Si: the Si(001) surface with 1 B, 1 P and 1 H added, and 1 Si removed, structure 7ea273
functional: PBEsol
relative energy (starting structure = 0): -0.45 eV